formula & space group & theory & V/N [Å³ per atom] \\
\hline
perovskite BaZrS3 & Pnma & LAK & 25.8 \\